When an O atom (bonded to 2 In and 2 Zn; 3.05 Å from the defect) at interstitial H (charge -1; as a hydroxyl; nearest metals In at 2.5 Å, Zn at 2.6 Å, In at 2.6 Å, Ga at 2.8 Å and Zn at 2.8 Å) in amorphous InGaZnO4 (cooled at 3 K/ps) is calculated with HSE06 on r2SCAN geometries (remark: such values missed their lab check; a learned potential made the glass; it may ionize in a larger cell; metals trap two of the electrons, and in HSE06 such forms are almost never as stable as charge +1), the quadrupole coupling C_Q of ¹⁷O is -1.82 MHz.